crystal & system & functional & remark & ¹⁷O quadrupolar coupling constant C_Q [MHz] & EFG asymmetry parameter η \\
\hline
amorphous InGaZnO4 quenched at 3 K/ps & O atom (bonded to 2 In, 1 Ga and 1 Zn; 2.87 Å from the defect) at interstitial H (charge +1; as a hydroxyl; nearest metals Ga at 2.5 Å, Ga at 2.5 Å, In at 2.7 Å, In at 2.7 Å and In at 3.0 Å) & r2SCAN meta-GGA & such values missed their lab check; a learned potential made the glass & 2.55 & 0.70 \\